Calculated properties

zinc telluride (ZnTe), +1.6% uniaxial strain along [111] | PET-MAD-S 1.6 (machine-learned potential) | E(ε) − E(0): 1.856 meV/atom | uniaxial stress σ (positive in tension): 1.265 GPa
Ti2CSi (P63/mmc), +1.5% biaxial strain in the (0001) plane | optB86b-vdW | E(ε) − E(0): 5.567 meV/atom | average in-plane stress (tensile positive): 4.598 GPa
ordered Sc0.75Al0.25N (C2/m, no. 12), +1.5% biaxial strain in the (001) plane, other dimensions held | r2SCAN | E(ε) − E(0): 7.555 meV/atom | average in-plane stress (tensile positive): 7.664 GPa
BaLaS2F (P4/nmm, no. 129), -0.5% biaxial strain in the (100) plane | r2SCAN+D4 | E(ε) − E(0): 0.396 meV/atom | average in-plane stress (tensile positive): -0.493 GPa
zinc blende aluminum phosphide (F-43m, no. 216), +1.5% shear strain between [110] and [001] | r2SCAN | E(ε) − E(0): 0.964 meV/atom | shearing stress (τ): 1.003 GPa
rock salt tantalum carbide, -1.6% biaxial strain in the (110) plane | r2SCAN (remark: doubtful) | E(ε) − E(0): 12.01 meV/atom
HgZn4SSe4 (R3m, no. 160), +1% biaxial strain in the (10-10) plane | r2SCAN | E(ε) − E(0): 1.582 meV/atom | average in-plane stress (tensile positive): 1.079 GPa
AlBP2 (P-4m2, no. 115), -1% uniaxial strain along [110] | r2SCAN | E(ε) − E(0): 0.717 meV/atom | uniaxial stress σ (positive in tension): -1.395 GPa
aluminum arsenide (AlAs), -1% biaxial strain in the (111) plane | r2SCAN+D4 | E(ε) − E(0): 2.526 meV/atom | average in-plane stress (tensile positive): -1.811 GPa
Zn4SeS2Te (Cm, no. 8), +3.6% uniaxial strain along [100], other dimensions held | r2SCAN+D4 | E(ε) − E(0): 10.01 meV/atom | uniaxial stress σ (positive in tension): 3.899 GPa
MgHgZn2S4 (R3m, no. 160), +2.4% biaxial strain in the (0001) plane, other dimensions held | r2SCAN | E(ε) − E(0): 11.24 meV/atom | average in-plane stress (tensile positive): 3.266 GPa
CsKAg2O4 (C2, no. 5), -3% biaxial strain in the (001) plane, other dimensions held | r2SCAN | E(ε) − E(0): 6.822 meV/atom | average in-plane stress (tensile positive): -1.750 GPa